First-principles data

HSE06 hybrid DFT predicts that Al6 As2 P1 Sb3 (Pmm2, no. 25) (remark: doubtful: it includes the strain energy of another functional's geometry) has an excess enthalpy over a mechanical mixture of Pmm2 Al₂AsSb and Pmm2 Al₂PSb of 0.479 meV atom⁻¹.